monoclinic Y₄Fe₄Ga (C2/m); DFT-r2SCAN; Y 4d partial density of states at the Fermi level per eV per Y atom: 0.56; Fe 3d partial density of states at the Fermi level per eV per Fe atom: 0.68; Ga 4s partial density of states at the Fermi level per eV per Ga atom: 0.020; Ga 4p partial density of states at the Fermi level per eV per Ga atom: 0.34
rhombohedral GaCr₃VSe₈ (R3m); DFT-r2SCAN; net magnetization: 0.42 T; spin polarization at the Fermi level: 99 %
Ba2HIO6 (Cm); DFT-r2SCAN; n(Ba 5p) per atom summed over filled states: 5.9; band center ε_5p − E_VBM of occupied Ba states: -10.36 eV; n(H 1s) per atom summed over filled states: 0.3; band center ε_1s − E_VBM of occupied H states: -6.36 eV; n(I 5p) per atom summed over filled states: 1.5; band center ε_5p − E_VBM of occupied I states: -5.50 eV
monoclinic CoPt₃ (C2/m); DFT-r2SCAN; absorption cross section per unit volume of a small sphere in water from 400 to 700 nm: 12 μm²/μm³; absorption cross section per unit volume of a small sphere in water from 700 to 1350 nm: 2.8 μm²/μm³
orthorhombic Y₂CuTiS₅ (Cmc2₁); DFT-r2SCAN; calculated smallest direct gap: 0.83 eV
orthorhombic Ba₂YInSe₅ (Cmc2₁); r2SCAN+rVV10; hydrostatic pressure coefficient of the energy gap: -17.0 meV/GPa; calculated dE_g/d ln V: 0.67 eV; calculated slope of the minimum direct gap vs. ln(V/V_0): 0.67 eV; bulk modulus: 39.6 GPa
orthorhombic RbAgMgS₂ (Cmme); r2SCAN+rVV10; electron density-of-states effective mass: 0.80 mₑ; conduction band effective density of states N_c at 300 K: 1.8e+19 cm^-3; energy separation between the two lowest conduction bands: 0.26 eV; effective hole mass: 0.73 mₑ; density-of-states mass m_d* for holes: 1.2 mₑ; effective density of states for holes at T = 300 K: 3.3e+19 cm^-3
WGa12Al6 (R-3); DFT-r2SCAN; ε_2^inter(0.5 eV): 143; ε_2^inter(0.75 eV): 90; ε_2^inter(1 eV): 66; ε_2^inter(1.25 eV): 50; ε_2^inter(1.5 eV): 50; ε_2^inter(2 eV): 34
monoclinic Li₂BaIrBr₈ (P2/m); r2SCAN+rVV10; enthalpy of formation: -1.26 eV/atom
hexagonal In₃PO₄ (P6₃); DFT-r2SCAN; non-SOC r2SCAN band gap: 0.94 eV
monoclinic SbSeI (P2₁/m); r2SCAN+rVV10; in-plane electron mass: 0.20 mₑ; electron density-of-states effective mass: 0.32 mₑ; conduction band effective density of states N_c at 300 K: 4.6e+18 cm^-3; energy separation between the two lowest conduction bands: 0.61 eV; effective hole mass: 1.1 mₑ; in-plane hole effective mass: 1.1 mₑ
trigonal ordered Rb₀.₅K₁.₅SO₄ (P-3m1); DFT-r2SCAN; mean atomic volume: 17.4 A^3/atom